Q: What does DFT-LDA give for Al2NbTi3 (space group P-3m1)?
A: The electronic DOS in a window of about ±0.2 eV centered on the Fermi energy is 0.961 states/eV per atom.

Task: estimate the GGA-PBEsol result for CaF6Ge (space group R-3).
Answer: conduction-band effective mass 0.72 m_0

Task: estimate the HSE result for CuPd2Sn4 (space group R-3m) (+1.6% biaxial strain in the (10-10) plane).
Answer: electronic DOS in a window of about ±0.2 eV centered on the Fermi energy 0.293 states/eV per atom, strain energy 3.939 meV/atom and average in-plane stress (tensile positive) 1.895 GPa

Task: estimate the GGA-PBEsol result for rock-salt ScSe (space group Fm-3m) (+1.5% biaxial strain in the (110) plane, other dimensions held).
Answer: electronic DOS in a window of about ±0.2 eV centered on the Fermi energy 0.619 states/eV per atom, average Fermi velocity 6.437 10⁵ m/s, strain energy 5.686 meV/atom and average in-plane stress (tensile positive) 2.942 GPa

Task: estimate the SevenNet-0 (machine-learned potential) result for Au2CaGa2Sr (space group P-3m1) (-1.5% uniaxial strain along [1-100]).
Answer: lowest q = 0 optical phonon frequency ν_opt (minus sign if imaginary) 41.42 cm-1

Q: What does HISS give for AlCdOSb (space group Cm)?
A: The mean atomic volume is 22.3 Å3/atom.

Task: estimate the PET-OMat-S (machine-learned potential) result for Fe2HgY3 (space group P4/mmm) (remark: not the ground state).
Answer: ΔE_f -0.06 eV/atom

Task: estimate the r²SCAN result for TiZn5 (space group Cmmm) (on the lattice of HfZn5).
Answer: mean NN distance 2.680 angstrom and avg. NN distance at the Ti site (12 neighbors) 2.803 angstrom

Task: estimate the HSE06+BSE result for cubic perovskite KO3Ta.
Answer: refractive index at 589 nm including excitonic effects 2.372
In the lab, it shows a refractive index of 2.24 (cubic perovskite, single crystal, paraelectric phase).

Q: What does HSE give for LiNbOsSi (space group F-43m)?
A: The calculated lowest direct bandgap is 2.203 eV and the hole conductivity effective mass (directional harmonic mean) is 0.436 m_0.

Q: What does AM05 give for HfV3Ru4 (space group P4/mmm)?
A: The electronic DOS in a window of about ±0.2 eV centered on the Fermi energy is 1.205 states/eV per atom, the spin polarization ratio near the Fermi energy is 40.86 % and the largest atomic spin magnetic moment is 0.972 μ_B.

Q: What does GGA-PBEsol give for GeAs2 (space group Pa-3)?
A: The mean atomic volume is 20.4 Å3/atom.

Task: estimate the HSE06+D3(BJ) result for Hf3S6TaTe2 (space group C2/m).
Answer: calculated band gap E_g 0.00 eV

Task: estimate the r²SCAN result for IrNiW2 (space group Pmm2) (+1.5% uniaxial strain along [100]).
Answer: a 2.768 angstrom, b-axis length 4.335 angstrom, cell length c 4.731 angstrom, ρ 18.09 g/cc, mean NN distance 2.671 angstrom and minimum distance from W to its nearest neighbors 2.660 angstrom

Q: What does r2SCAN+D3(BJ) give for MoSTe (space group Cm)?
A: The lowest q = 0 optical phonon frequency ν_opt (minus sign if imaginary) is 81.64 cm-1.

Q: What does r²SCAN give for Cd2Mg2S2Te3Zn (space group Cm)?
A: The mean high-frequency relative permittivity is 5.902 and the n_∞ (orientational average) is 2.429.

Q: What does r²SCAN give for KTaF6 (space group Fm-3m) (on the lattice of RbTaF6)?
A: The lowest q = 0 optical phonon frequency ν_opt (minus sign if imaginary) is 47.16 cm-1, the mean high-frequency relative permittivity is 1.609, the n_∞ (orientational average) is 1.268 and the n_e − n_o is 0.000.

Q: What does r²SCAN give for AgCs2I6La (space group P-3m1)?
A: The a is 8.570 angstrom, the cell length c is 7.239 angstrom, the ρ is 4.595 g/cc and the mean NN distance is 3.330 angstrom.

Q: What does SevenNet-l3i5 (machine-learned potential) give for CNb2Sb MAX phase (remark: without LO-TO splitting)?
A: The ω_max(Γ) is 535 cm-1.

Task: estimate the GGA-PBEsol result for C49 Ge2Hf (+2% uniaxial strain along [001]) (remark: without LO-TO splitting).
Answer: ω_max(Γ) 231 cm-1

Task: estimate the DFT-LDA result for InOSn3 (space group Pm-3m) (-1% biaxial strain in the (001) plane).
Answer: electronic DOS in a window of about ±0.2 eV centered on the Fermi energy 0.402 states/eV per atom, strain energy 1.988 meV/atom and average in-plane stress (tensile positive) -1.383 GPa

Task: estimate the MGGAC result for SrCaNCl (space group R-3m).
Answer: calculated lowest direct bandgap 2.609 eV

Q: What does GGA-PBEsol give for Al6Pt4RhRu (space group I4/mmm) (remark: doubtful: the cell and its end members may not have kept one structure)?
A: The RhPt2Al3–RuPt2Al3 mixing energy (P4/mmm endmembers as reference) is 0.921 meV/atom.

Task: estimate the r²SCAN result for CoPt3 (space group Pm-3m) (+3.6% shear strain between [110] and [001]) (remark: without LO-TO splitting).
Answer: ω_max(Γ) 206 cm-1

Q: What does r²SCAN give for YCuPdIn (space group F-43m)?
A: The ΔE_f is -0.60 eV/atom.

Task: estimate the MACE-MPA-0 (machine-learned potential) result for BeS2Te2Zn3 (space group C2).
Answer: incompressibility 57 GPa

Task: estimate the r²SCAN result for Sr2Ru4Si3Ge (space group Amm2).
Answer: a 6.026 angstrom, b-axis length 6.025 angstrom, cell length c 10.23 angstrom, ρ 6.582 g/cc, mean NN distance 2.553 angstrom and minimum distance from Ru to its nearest neighbors 2.348 angstrom

Q: What does r²SCAN give for YAg2Al (space group P63/mmc)?
A: The intrinsic resistivity at 300 K is 25.2 micro-ohm cm.

Q: What does r²SCAN give for Hg3MgS2Te2 (space group Pm) (+1.6% biaxial strain in the (001) plane, other dimensions held) (remark: without LO-TO splitting)?
A: The ω_max(Γ) is 332 cm-1.

Task: estimate the WC result for BaPdGe3 (space group I4mm) (remark: doubtful: it includes the strain energy of another functional's geometry).
Answer: ΔE_f -0.63 eV/atom

Q: What does HISS give for Ga2PSb (space group P3m1) (-0.5% uniaxial strain along [1-100]) (remark: doubtful)?
A: The calculated lowest direct bandgap is 0.226 eV.

Q: What does GGA-PBEsol give for CuMnZn6 (space group P4/mmm) (+2% biaxial strain in the (001) plane, other dimensions held) (remark: doubtful: it relaxed to a cell whose proportions differ from the given one's by over 8%; without LO-TO splitting)?
A: The ω_max(Γ) is 210 cm-1.